Computed values

amorphous HfO2 with 6.7 F per nm², O atom (bonded to H and C, and to Hf of the surface; donating an H bond to O) of intact adsorbed hexafluoroacetylacetone (enol), coverage 0.84 per nm² by r2SCAN ΔSCF on r2SCAN+rVV10 geometries (remark: not checked against measurements; one small patch, and a learned potential made the glass; the surface is metastable, as it has a lower form; a bond of the surface opens) → ΔBE of O 1s with respect to O bonded to H and C in isolated gas-phase hexafluoroacetylacetone -0.79 eV, initial-state part of the O 1s shift (relative to O bonded to H and C in gaseous Hhfac) 0.41 eV, final-state (screening) part of the O 1s shift (relative to O bonded to H and C in gaseous Hhfac) -1.20 eV